First-principles data

Sn2SiHfO8 (Pmmm) by GGA-PBE (remark: doubtful: it includes the strain energy of another functional's geometry) => energy of mixing from Sn3HfO8 and Si3HfO8 in the Pmmm structure 86.97 meV/atom